compound; space group; functional; result
Sc6Ge; C2/m, no. 12; r²SCAN; ΔHf -0.3 eV per atom
Cu2SiO4; I-42m; r²SCAN+U; E(lowest non-altermagnetic order) − E(lowest altermagnetic order) -10.2 meV per magnetic atom